[LDA] InAg2Sb in P4/mmm: lowest Γ-point phonon frequency excluding acoustic modes (imaginary reported as negative) = -56.69 cm^-1
[PET-OMat-S (machine-learned potential)] CoSc2O in R-3m, uniaxially strained by -3% along [0001], zero transverse strain: elastic strain energy = 7.722 meV/atom, axial stress under uniaxial loading (tensile positive) = -5.763 GPa